Simulation summary

[PBE+rVV10L] VWN2 [Pmm2], -2.4% uniaxial strain along [001]: density of states within about 0.2 eV of the Fermi energy = 0.472 states/eV per atom, mean carrier speed at the Fermi energy = 4.017 10⁵ m/s, strain-induced change in total energy = 10.41 meV per atom, σ_uniaxial (tensile > 0) = -14.85 GPa